Calculated properties

LuSi on Si(111), with segregated S was studied in r²SCAN with HSE06 band edges (remark: this method failed its lab check), where its n-SBH equals 0.51 eV and its p-SBH equals 0.61 eV.
Within r²SCAN with HSE06 band edges, a Cu contact on Si (100) is found to have an n-SBH of 0.50 eV and a p-SBH of 0.62 eV. In the lab, Cu on Si shows a Schottky barrier for electrons of 0.58 eV (300 K) and a Schottky barrier for holes of 0.46 eV ((111) face, p-type, substrate heated during deposition, I-V).
Within r²SCAN+rVV10 with HSE06 band edges, monolayer PdS2 on Zn(0001) (remark: this method failed a lab check: a barrier's change between two contacts, against spectra) is found to have an n-SBH of 0.505 eV and a p-SBH of 1.732 eV.
Within r²SCAN with HSE06 band edges, Ba on In2AsP(001) (remark: this method failed a lab check: a barrier's change between two contacts on one III–V crystal; this method failed a lab check: a barrier's change between two nitrides or other such compounds on Si or Ge) is found to have an n-SBH of -0.26 eV and a p-SBH of 1.01 eV.
Sb in place of N at the interface of Pt(311) on GaN(10-10) (2.02×10¹⁴ per cm²) was studied in DFT-r2SCAN (remark: a nearly equal site gives another shift; a lone dopant may differ; an idealized interface; this method failed its lab check on Si and Ge), where its electron SBH equals 0.54 eV and its Φ_Bp equals 1.82 eV.
a RhTe contact on GaN (000-1) was studied in r²SCAN with HSE06 band edges (remark: this method failed its lab check), where its n-SBH equals 1.07 eV and its p-SBH equals 2.08 eV.
cubic SrO (100) contacted by cubic Pd (100) was studied in r²SCAN+rVV10 with HSE06 band edges (remark: this method failed a lab check: a barrier's change between two metals on one substrate), where its n-SBH equals 2.45 eV and its p-SBH equals 2.32 eV.
Within r²SCAN+rVV10 with HSE06 band edges, Pm-3m TiTc(100) on P42/mmc PtS(101) (remark: this method failed a lab check: a barrier's change between two metals on one substrate) is found to have an n-SBH of 1.00 eV and a p-SBH of 0.57 eV.
Within r²SCAN+rVV10 with HSE06 band edges, monoclinic Y2SiO5 (11-1) contacted by orthorhombic CaAg (010) (remark: this method failed a lab check: a barrier's change between two metals on one substrate) is found to have an n-SBH of 1.28 eV and a p-SBH of 5.28 eV.
YCo3 on 4H-SiC(0001) was studied in r²SCAN with HSE06 band edges (remark: this method failed its lab check), where its n-SBH equals 1.17 eV and its p-SBH equals 1.97 eV.
Within r²SCAN+rVV10 with HSE06 band edges, the 1L WS2/TiN (110) interface (remark: this method failed a lab check: a barrier's change between two contacts, against spectra) is found to have an n-SBH of 0.318 eV and a p-SBH of 1.748 eV.
Within r²SCAN with HSE06 band edges, LaZn5 on SiGe(110) (remark: this method failed its lab check) is found to have an n-SBH of 0.69 eV and a p-SBH of 0.35 eV.
Within r²SCAN with HSE06 band edges, Tm on 6H-SiC(0001) (remark: this method failed its lab check; 4f levels left out) is found to have an n-SBH of 1.12 eV and a p-SBH of 1.78 eV.
Within r²SCAN with HSE06 band edges, a GdB6 contact on AlGaSb2 (110) (remark: this method failed its lab check; 4f levels left out) is found to have an n-SBH of 0.47 eV and a p-SBH of 0.38 eV.
Within r²SCAN+rVV10 with HSE06 band edges, tetragonal LaOF (100) contacted by orthorhombic TaNi3 (010) (remark: this method failed a lab check: a barrier's change between two metals on one substrate) is found to have an n-SBH of 1.94 eV and a p-SBH of 4.45 eV.
Within r²SCAN with hybrid band edges, amorphous Y0.7B0.3O1.5 on GaN (remark: a learned potential made the glass; this method failed a lab check: barrier for electrons) is found to have an electron tunneling barrier of 2.172 eV.
P4/mmm Sr2Nb5O9(001) on P-3m1 Pr2O2S(0001) was studied in r²SCAN+rVV10 with HSE06 band edges (remark: this method failed a lab check: a barrier's change between two metals on one substrate; 4f levels left out), where its n-SBH equals 0.96 eV and its p-SBH equals 2.91 eV.
an YCu2 contact on Si (110) was studied in r²SCAN with HSE06 band edges (remark: this method failed its lab check), where its n-SBH equals 0.31 eV and its p-SBH equals 0.81 eV.
Within r²SCAN+rVV10 with HSE06 band edges, tetragonal SrHCl (001) contacted by cubic CoSi (100) (remark: this method failed a lab check: a barrier's change between two metals on one substrate) is found to have an n-SBH of 2.09 eV and a p-SBH of 2.95 eV.
Pm-3m Ni3Si(110) on Fm-3m HfO2(110) was studied in r²SCAN+rVV10 with HSE06 band edges (remark: this method failed a lab check: a barrier's change between two metals on one substrate), where its n-SBH equals 2.07 eV and its p-SBH equals 3.36 eV.
Within r²SCAN+rVV10 with HSE06 band edges, P6/mmm AlB2(0001) on P21 Te2O5(001) (remark: this method failed a lab check: a barrier's change between two metals on one substrate) is found to have an n-SBH of 0.32 eV and a p-SBH of 3.01 eV.
a Ta5Si3 contact on Si (111), with segregated Zr was studied in r²SCAN with HSE06 band edges (remark: this method failed its lab check), where its n-SBH equals 0.34 eV and its p-SBH equals 0.78 eV.
a NbNi3 contact on Si (110) was studied in r²SCAN with HSE06 band edges (remark: this method failed its lab check), where its n-SBH equals 0.48 eV and its p-SBH equals 0.64 eV.
trigonal SrMg2Bi2 (0001) contacted by cubic Sc3InN (111) was studied in r²SCAN+rVV10 with HSE06 band edges (remark: this method failed a lab check: a barrier's change between two metals on one substrate), where its n-SBH equals 0.46 eV.